DFT results

O/Pd(1 ML)/Ru(0001) (1 L O₂ dosed at 450 K); kinetic Monte Carlo on PET-MAD (a learned potential); atomic oxygen coverage Θ: 0.23 ML
oxygen on Ru(0001), after 1.5 L of O2 at 200 K; kinetic Monte Carlo on BEEF-vdW (Quantum ESPRESSO); atomic oxygen coverage Θ: 0.44 ML
oxygen on Zr(0001), after 1 L of O2 at 300 K; kinetic Monte Carlo on PET-MAD (a learned potential); atomic oxygen coverage Θ: 0.40 ML
oxygen on Mo(110), after 300 L of O2 at 600 K; kinetic Monte Carlo on r2SCAN (our DFT code); atomic oxygen coverage Θ: 1 ML